Computed values

DFT (r2SCAN) predicts that the (01-12) surface of δ-Ni2Al3 (space group P-3m1) (no spin) has a work function of 4.8 eV.
DFT (r2SCAN) gives the (1 1 0) cubic Pd3 Th1 surface (space group Pm-3m) a work function of 3.9 eV.
DFT (r2SCAN) predicts that the (0 1 7) orthorhombic La3 Ni4 Si4 surface (space group Immm) (no spin) has a work function of 3.5 eV.
DFT (r2SCAN) gives the (0 0 1) orthorhombic Ca1 P3 Rh5 surface (space group Cmcm) a work function of 3.5 eV.
DFT (r2SCAN) gives the (21-31) rhombohedral Ag6 F12 Mg1 surface (space group R-3) a work function of 6.5 eV.
DFT (r2SCAN) gives the (1 0 0) orthorhombic Cu1 Rh2 Zn3 surface (space group Cmmm) a work function of 4.6 eV.
DFT (r2SCAN) gives the (110) surface of TaRe (space group Pm-3m) a work function of 4.8 eV.